First-principles data

Within transition-state theory on r²SCAN+rVV10, the reaction Ru(CO)3(tmm·H)* + H2 → Ru(CO)2(tmm·H)(H2)* + CO on β-Si3N4(0001) with 6.0 OH and 6.0 NH per nm², carrying the product of O-H* + Ru(tmm)(CO)3 → O-Ru(CO)3(tmm·H)* (1.50 nm² surface unit cell, gas-phase pressure of 10 Pa) (remark: not checked against measurements; a lower path may exist; the ligand could probably leave far faster unaided; the slab has a lower form) is found to have a log10 of the net rate per site in s⁻¹, ignoring competing reactions (150 °C) of -8.2, a log10 of the net rate per site in s⁻¹, ignoring competing reactions (250 °C) of -5.5, a log10 of the net rate per site in s⁻¹, ignoring competing reactions (350 °C) of -3.7 and a log10 of the net rate per site in s⁻¹, ignoring competing reactions (450 °C) of -2.4.
Within transition-state theory on optB88-vdW//r²SCAN+rVV10, the reaction Ru(EtCp)2 → Ru(EtCp)* + EtCp* (Ru(EtCp)2 = bis(ethylcyclopentadienyl)ruthenium) at a full inhibitor layer of trimethoxy(propyl)silane (bound by Si(nPr)(OMe)3 → SiC5H13O2* + CH2O* + ½ H2; 2.0 per nm²) on clean (110) facet of W (1.48 nm² surface unit cell, gas-phase pressure of 10 Pa) (remark: not checked against measurements; a structure isn't fully relaxed; from a constrained structure, not a true saddle; includes a rearrangement of the surface; the final products' energy is unknown; the inhibitors move aside, over an unknown barrier; with estimated vibrations) is found to have a log10 of the net rate per site in s⁻¹, ignoring competing reactions (150 °C) of -37.8, a log10 of the net rate per site in s⁻¹, ignoring competing reactions (250 °C) of -30.7 and a log10 of the net rate per site in s⁻¹, ignoring competing reactions (350 °C) of -26.0.